r²SCAN predicts that the (10-10) surface of La3Pt2NiIn3 [P-62m] (19.7 Å film) has a work function of 2.8 eV.
HSE predicts that a thin (110)-oriented layer of MnAu₂Zn (thickness of about 9 Å, with substitution of the outermost Au by Ag) has a work function of 4.4 eV.
r²SCAN gives a thin (311)-oriented layer of IrSn₂ (thickness of about 8 Å, with substitution of the outermost Sn by Pb) a work function of 4.3 eV.
GGA-PBEsol predicts that the BaHfAu₂Ga₂ (11-20) surface [P-6m2] (4.4-Å-thick slab) has a work function of 3.6 eV.
r²SCAN gives the YbAu₂Si₂ (100) surface [I4/mmm] (4.3-Å-thick slab) a work function of 4.3 eV.
r²SCAN gives the Cu₆InSn (11-20) surface [P-6m2] (8.1-Å-thick slab) (remark: doubtful) a work function of 4.3 eV.
DFT-LDA gives the ScNbCo₂ (110) surface [P4/mmm] (8.6-Å-thick slab) a work function of 3.6 eV.
rev-vdW-DF2 predicts that a (100) film of Ta4Co5 (about 12 Å thick ({110} on the underlying cubic axes), with Rh for the outermost Co) has a work function of 4.5 eV.
GGA-PBEsol gives the Rh₃In (100) surface [I4/mmm] (7.9-Å-thick slab) a work function of 4.9 eV.
DFT-LDA predicts that a thin (010)-oriented layer of Hf₂S₃ (thickness of about 11 Å, with substitution of the outermost S by Te) has a work function of 4.3 eV.
HSE12 gives a neutral Hf vacancy in a sheet of HfVS2Se2 (36-atom cell) (remark: doubtful: this k-mesh is coarse for a metal) a work function of 6.1 eV.
r²SCAN predicts that the (10-10) surface of FeCoSi [P-62m] (15.2 Å film) has a work function of 4.5 eV.